| Compound | Method | Remark | Result |
|---|---|---|---|
| Ni(111)/Al2SiO5(001) (andalusite type) interface | r2SCAN+rVV10 | - | interface distance d_int 1.70 Å |
| PtAl2 on AlGaN2(000-1) | r2SCAN with HSE06 band edges | this method failed its lab check | electron injection barrier 2.40 eV; hole injection barrier 1.79 eV |